DFT results

| compound | symmetry | functional | mean Bader basin volume (Ca) [Å³] | mean Bader basin volume (Bi) [Å³] | mean Bader basin volume (O) [Å³] |
|---|---|---|---|---|---|
| Ca₂Bi₁₀O₁₇ | Cm | r2SCAN+rVV10 | 12.3 | 21.6 | 15.2 |